First-principles data

PbCaS<sub>2</sub> [No. 166] by PBEsol -> E<sub>f</sub> -1.37 eV per atom
MnSnF<sub>6</sub> [No. 225] by PBEsol (remark: not the ground state) -> average electron effective mass 0.54 m₀
Al<sub>4</sub>BAs<sub>3</sub>Sb<sub>2</sub> [No. 160], at 1 GPa by HSE06 -> volume per atom 23.3 A^3/atom
1T-VS<sub>2</sub>, -1.2% uniaxial strain along [11-20] by HSE06+D3(BJ) -> net magnetic moment μ 0.33 μB per atom